When gas-phase Ni(OH)(hfac) → Ni(OH) + hfac (hfac: hexafluoroacetylacetonato) is calculated with B2GP-PLYP-D3(BJ)//ωB97X-D3(BJ) (remark: not checked against measurements; spin-contaminated; an electronic state is unsure), the bond dissociation energy D_0 is 4.95 eV. When the gas-phase dissociation YEt2(NH2) → YEt2 + NH2 is calculated with CCSD(T)//ωB97X-D3(BJ) (remark: not checked against measurements), the bond dissociation energy D_0 is 4.32 eV. We ran ωB97M-V//ωB97X-D3(BJ) on the gas-phase dissociation LaEt2(NH2) → LaEt(NH2) + C2H5 (remark: not checked against measurements) and found that its bond dissociation energy D_0 is 2.66 eV. When the gas-phase dissociation Si(OMe)3(dmp) → Si(OMe)3 + dmp (dmp: 3-dimethylaminopropyl) is calculated with PBE0-D3(BJ)//ωB97X-D3(BJ) (remark: not checked against measurements), the bond dissociation energy D_0 is 3.84 eV.